First-principles data

* BiLiSe₂ (R3̄m, #166): DD-RSH-CAM with spin-orbit coupling calculated DD-RSH-CAM direct–fundamental gap difference E_g,dir − E_g 0.00 eV
* weberite calcium pyroantimonate: HSE06 formation energy from the elements -2.18 eV per atom
* cubic lanthanum aluminate: G0W0 from r2SCAN calculated fundamental band gap from G₀W₀ 5.35 eV; vs measured: LaAlO3 (perovskite, R-3c): band gap 5.6 eV
* LaAlF6 (R-3m): r²SCAN volumetric mass density 5.04 g/cm3, E_coh per atom 5.75 eV per atom